Computed values

Crystal, System, Functional, Remark, Mean bond length in cation plane 7 from the P+ surface [Å], Mean bond length in cation plane 8 from the P+ surface [Å]
polar o-phase (Pca21) HfO₂ (011) film with 8 layers of metal ions and vacuum on both sides, "polar axis c, with 3 H2O taken up on each face per 37 Å² cell", r2SCAN+rVV10, not checked against measurements, 2.119, 2.113
polar o-phase (Pca21) Hf₀.₅Zr₀.₅O₂ (011) film with 8 layers of metal ions and vacuum on both sides, "polar axis c, Hf and Zr in alternate planes, with 1 × (F⁻ added on the positive face and O replaced by F on the negative face) per 37 Å² cell", r2SCAN+rVV10, not checked against measurements, 2.142, 2.080